When Li3Hg2In3Se3S5 (P1, no. 1) is calculated with DFT-PBEsol, the CBM effective mass is 0.17 m_e.
We ran DFT-PBEsol on the (10-10) surface of Sr2CaO3 (P-3m1) (9.2 Å film) and found that its E_surf is 1.60 J/m^2.